First-principles data

Task: estimate the r2SCAN result for Sr2GaTiO6 [Fm-3m].
Answer: n(O 2p) per atom summed over filled states 5.0 and occupied O 2p band center relative to the Fermi level -1.95 eV

Task: estimate the r2SCAN result for V5PdPt4 [P4/mmm].
Answer: net magnetization 0.00 μ_B/atom